r2SCAN-D4//ωB97X-D3(BJ) run on FeI(CO)⁻ + CO channel of dissociative attachment to FeI(CO)2 in the gas phase (remark: not checked against measurements) finished: thermochemical threshold energy at 0 K = -0.44 eV
ωB97M-V//ωB97X-D3(BJ) run on electron-impact fragmentation of CHF2Cl gas into the cation CHF2⁺ and the atomic anion Cl⁻ (remark: not checked against measurements) finished: thermochemical threshold energy at 0 K = 8.72 eV
PBE0-D3(BJ)//ωB97X-D3(BJ) run on the gas-phase dissociative ionization e⁻ + SiH3 → SiH2⁺ + H + 2 e⁻ (remark: not checked against measurements) finished: thermochemical threshold energy at 0 K = 11.96 eV
r2SCAN-D4//ωB97X-D3(BJ) run on gas-phase dissociative ionization e⁻ + SnF4(NHMe2) → SnF3(NHMe2)⁺ + F + 2 e⁻ (remark: not checked against measurements) finished: thermochemical threshold energy at 0 K = 12.21 eV
PBE0-D3(BJ)//ωB97X-D3(BJ) run on gas-phase ion-pair formation e⁻ + SiMe(NH2)3 → SiMe(NH2)2⁺ + NH2⁻ + e⁻ (remark: not checked against measurements) finished: thermochemical threshold energy at 0 K = 9.50 eV
PBE0-D3(BJ)//ωB97X-D3(BJ) run on N⁺ + S + 2e⁻ channel of gas-phase NS electron ionization (remark: not checked against measurements) finished: thermochemical threshold energy at 0 K = 19.50 eV
B2GP-PLYP-D3(BJ)//ωB97X-D3(BJ) run on electron-impact fragmentation of SnClI3 gas into the cation SnI3⁺ and the atomic anion Cl⁻ (remark: not checked against measurements) finished: thermochemical threshold energy at 0 K = 7.45 eV
CCSD(T)//ωB97X-D3(BJ) run on ionizing electron–Mo(CO)(N2) collision in the gas phase that yields the Mo(N2) cation, a neutral CO fragment and 2 free electrons (remark: not checked against measurements; a ground state's spin is unsure) finished: thermochemical threshold energy at 0 K = 7.45 eV
r2SCAN-D4//ωB97X-D3(BJ) run on gas-phase dissociative ionization e⁻ + MoMeF → MoMe⁺ + F + 2 e⁻ (remark: not checked against measurements) finished: thermochemical threshold energy at 0 K = 12.74 eV
CCSD(T)//ωB97X-D3(BJ) run on the gas-phase dissociative electron attachment e⁻ + RhOCl → RhCl⁻ + O (remark: not checked against measurements; some of this molecule's thresholds have a large triples correction) finished: thermochemical threshold energy at 0 K = 2.38 eV
r2SCAN-D4//ωB97X-D3(BJ) run on the gas-phase dissociative ionization e⁻ + AlCl2(NH2) → AlCl2⁺ + NH2 + 2 e⁻ (remark: not checked against measurements) finished: thermochemical threshold energy at 0 K = 12.28 eV
PBE0-D3(BJ)//ωB97X-D3(BJ) run on the gas-phase dissociative electron attachment e⁻ + MgCl → Mg + Cl⁻ (remark: not checked against measurements) finished: thermochemical threshold energy at 0 K = -0.22 eV
PBE0-D3(BJ)//ωB97X-D3(BJ) run on dissociative electron attachment to gas-phase Hf(NH2) giving NH2⁻ and Hf (remark: not checked against measurements; an atom's spin-orbit lowering may be too small) finished: thermochemical threshold energy at 0 K = 3.83 eV
r2SCAN-D4//ωB97X-D3(BJ) run on gas-phase dissociative ionization e⁻ + InMeI → InI + CH3⁺ + 2 e⁻ (remark: not checked against measurements) finished: thermochemical threshold energy at 0 K = 10.80 eV
B2GP-PLYP-D3(BJ)//ωB97X-D3(BJ) run on gas-phase dissociative electron attachment e⁻ + SiMe(OH) → Si(OH)⁻ + CH3 (remark: not checked against measurements) finished: thermochemical threshold energy at 0 K = 2.73 eV
PBE0-D3(BJ)//ωB97X-D3(BJ) run on the gas-phase dissociative electron attachment e⁻ + i-C3F7I → CF3CFI⁻ + CF3, parent molecule: heptafluoro-2-iodopropane (remark: not checked against measurements) finished: thermochemical threshold energy at 0 K = 1.41 eV
PBE0-D3(BJ)//ωB97X-D3(BJ) run on gas-phase dissociative electron attachment e⁻ + GaEtCl2 → GaCl2 + C2H5⁻ (remark: not checked against measurements) finished: thermochemical threshold energy at 0 K = 3.30 eV
PBE0-D3(BJ)//ωB97X-D3(BJ) run on the gas-phase ion-pair formation e⁻ + Ta(NEtMe) → Ta⁻ + NEtMe⁺ (rearranged) + e⁻ (remark: not checked against measurements; an atom's spin-orbit lowering may be too small) finished: thermochemical threshold energy at 0 K = 8.67 eV
PBE0-D3(BJ)//ωB97X-D3(BJ) run on gas-phase ion-pair formation e⁻ + Hf(MeCp)2Me(OMe) → Hf(MeCp)2(OMe)⁺ + CH3⁻ + e⁻ (remark: not checked against measurements) finished: thermochemical threshold energy at 0 K = 8.04 eV
CCSD(T)//ωB97X-D3(BJ) run on the gas-phase dissociative electron attachment e⁻ + SiFClBr2 → SiFClBr⁻ + Br (remark: not checked against measurements) finished: thermochemical threshold energy at 0 K = 1.09 eV
ωB97M-V//ωB97X-D3(BJ) run on the gas-phase dissociative ionization e⁻ + Ga(CH2SiMe3)Cl2 → Ga(CH2SiMe3)Cl⁺ + Cl + 2 e⁻ (remark: not checked against measurements) finished: thermochemical threshold energy at 0 K = 10.94 eV
ωB97M-V//ωB97X-D3(BJ) run on gas-phase ion-pair formation e⁻ + TaCl2(OEt) → TaCl2⁻ + OEt⁺ (rearranged) + e⁻ (remark: not checked against measurements; spin-contaminated; a ground state's spin is unsure) finished: thermochemical threshold energy at 0 K = 9.73 eV
CCSD(T)//ωB97X-D3(BJ) run on gas-phase dissociative electron attachment e⁻ + TiCl2(NMe2) → TiCl(NMe2)⁻ + Cl (remark: not checked against measurements; a ground state's spin is unsure; spin-contaminated) finished: thermochemical threshold energy at 0 K = 4.23 eV
r2SCAN-D4//ωB97X-D3(BJ) run on gas-phase ion-pair formation e⁻ + GeCl2(OiPr) → GeCl(OiPr)⁺ + Cl⁻ + e⁻ (remark: not checked against measurements) finished: thermochemical threshold energy at 0 K = 7.63 eV